DFT results

| compound | case | theory | remark | result |
|---|---|---|---|---|
| bare (110)-oriented molybdenum surface | C atom (in CO; bonded to O, and to 3 Mo of the surface) of reacted CO2 (split into O (on Mo) and CO (on Mo)), coverage 0.89 per nm² | RPBE ΔSCF on r2SCAN+rVV10 geometries | not checked against measurements; other products may be lower | core-level C 1s binding-energy shift (relative to C bonded to 2 O in gaseous CO2, after adding the adsorbate-free surface's work function) -8.01 eV |
| bare Mo(110) versus amorphous SiO2 with 4.1 OH per nm² | initial uptake of bis(cyclopentadienyl)dihydridomolybdenum after the inhibitor aniline (100 Pa; a layer with a one-molecule gap in each cell wherever it stays), precursor at 10 Pa | transition-state theory on rev-vdW-DF2//r2SCAN+rVV10 (no better than guessing on published processes) | this method missed its lab check on sticking probabilities; first steps on ideal surfaces, not a film's selectivity; one patch of a glass that a learned potential made; the limits are for a further step that takes 1 s or no time; the slab has a lower form; this approach missed its lab check on selectivity; uptake on Mo(110) may be too high; uptake on SiO2 may be too high | lower limit of log10 of the uptake rate on Mo(110) over that on SiO2 (150 °C) 4.5; lower limit of log10 of the uptake rate on Mo(110) over that on SiO2 (250 °C) 4.5; upper limit of log10 of the uptake rate on Mo(110) over that on SiO2 (150 °C) 7.5; upper limit of log10 of the uptake rate on Mo(110) over that on SiO2 (250 °C) 6.9 |